Computed values

At the TASK level, LaBN2 [R-3m, No. 166] (-2.25% biaxial (10-10) strain at constant perpendicular cell length) shows a calculated smallest direct gap of 4.524 eV.
According to HSE06, Cs2BiOF5 [I4mm] (on the lattice of Cs2SbOF5) has a calculated smallest direct gap of 3.628 eV.